Calculated properties

Cd1 Zr1 (space group P4/nmm, tetragonal) was studied in DFT-r2SCAN, where its DOS within ~0.4 eV of E_F equals 0.679 states/eV per atom.

Within r²SCAN+SOC, substitutional Ge on the Ga site (Ge_Ga) in Ga2 O9 Sr3 Ta1 (space group P-3m1, trigonal) (1 of 4 replaced) is found to have a DOS within ~0.4 eV of E_F of 0.330 states/eV per atom.

The (100) surface of Tc2P3 (space group C2/m) (20.4 Å film) was studied in DFT-HSE06, where its DOS within ~0.2 eV of E_F equals 0.258 states/eV per atom.

Within r²SCAN+rVV10, substitutional vanadium on the Si site in O4 Si1 Zn2 (space group I-42d, tetragonal) (1 of 4 replaced) is found to have a substitutional energy of 1.90 eV.